Q: What does r2SCAN+rVV10 on rescaled rev-vdW-DF2 geometries give for a layer of atomic H on the ferromagnetic Co(0001) surface (10.5 H atoms per nm²) (remark: the same calculation in rev-vdW-DF2 missed its lab check on pure metals)?
A: The mean adsorption energy per H atom (H taken from gaseous ½ H2, negative if exothermic) is -0.55 eV.